Simulation summary

B19 PdTi, (1 0 1) facet, terminated by a half-occupied layer of Pd over Ti by r2SCAN => work function 4.03 eV
hexagonal GaP, Ga vacancy (VGa) by r2SCAN with HSE06 band edges (remark: further charges may be stable) => unpaired electrons (charge +1) 0.00, unpaired electrons (charge -2) 1, unpaired electrons (charge -3) 0.00
Al2SiTe [I-42d], (110) surface, ending in Al over SiTe by r2SCAN+rVV10 => surface energy 0.84 J/m2
Ga7AlAs8 [F-43m], As on Ga's site, site 4a at 0 0 0 by HSE06 (remark: further charges may be stable) => emission width at 300 K (hole capture at charge 0) 0.21 eV
Cu$_{2}$InAlTe$_{4}$ (copper indium aluminum telluride) [I$\bar{4}$, No. 82], In vacancy (VIn) by r2SCAN+rVV10 with HSE06 band edges (remark: further charges may be stable) => unpaired electrons (charge -1) 0.00, unpaired electrons (charge -2) 1, unpaired electrons (charge -3) 0.00
C8H12MgN2O8 [P21/c], (001) surface, ending in half a plane of O over H, 2 H, O, C, CHO, CH2N, MgC2O2, CH2N, CHO, C, O, 2 H, H, 2 O and H by r2SCAN+rVV10 => outer atoms move out from slab middle (O) -0.07 Å
SrAl intermetallic [R$\bar{3}$m, No. 166] by r2SCAN+rVV10 => formation energy -0.23 eV/atom
NASICON-type NaHf$_{2}$As$_{3}$O$_{12}$, N on the O site (NO), on the 36f position with (x, y, z) = (0.01, 0.19, 0.19) by r2SCAN with HSE06 band edges => emission width at 300 K (electron capture at charge 0) 0.77 eV
CrScSr$_{2}$AsO$_{3}$ [P4/nmm, No. 129], (0 0 1) facet, terminated by O over Sr by r2SCAN => surface energy 0.92 J/m2
ZnTe (zinc telluride) [F$\bar{4}$3m, No. 216], diffusion of Zn-site Sc via Zn vacancies, zinc-blende, 1- charge state by HSE06 => migration barrier (in all three dimensions) 1.35 eV, top of the highest hop in which the guest moves 0.86 eV
BaIr$_{2}$Si$_{9}$ (barium iridium silicide) [C2/c, No. 15], (1 1 1) facet, terminated by BaSi over 4 Si, from the bulk band edges by r2SCAN => ionization potential 3.64 eV
TiSnO3 [P21/m], Sn vacancy, in the growth that favours it most by r2SCAN+rVV10 with HSE06 band edges (remark: further charges may be stable) => formation energy with Fermi level in mid gap 1.17 eV
La$_{6}$Ti$_{3}$S$_{14}$ (lanthanum titanium sulfide) [P3, No. 143] by r2SCAN => energy above hull 16 meV/atom, cohesive energy 5.61 eV/atom, density 4.31 g/cm³
Rb$_{3}$CrF$_{7}$ (rubidium chromium fluoride) [P4/mbm, No. 127], (1 0 0) facet, terminated by Rb over F, from the bulk band edges by r2SCAN+U => ionization potential 6.40 eV
bixbyite In$_{2}$O$_{3}$ [Ia$\bar{3}$, No. 206], F interstitial neighboring Zn on the In site ($\mathrm{F_{i}}$–$\mathrm{Zn_{In}}$) by r2SCAN (remark: Zn_In–F_i can rearrange into a lower defect; F_i can rearrange into a lower defect) => binding energy (positive if they attract) (Zn_In(-1) + F_i(0) → Zn_In–F_i(-1)) 0.45 eV, binding energy (positive if they attract) (Zn_In(-1) + F_i(-1) → Zn_In–F_i(-2)) -0.28 eV
wurtzite AlN, Pt interstitial ($\mathrm{Pt_{i}}$) by r2SCAN with HSE06 band edges (remark: further charges may be stable) => unpaired electrons (charge +4) 0.00, unpaired electrons (charge +3) 1, unpaired electrons (charge +2) 0.00, unpaired electrons (charge +1) 1, unpaired electrons (charge 0) 0.00, unpaired electrons (charge -1) 1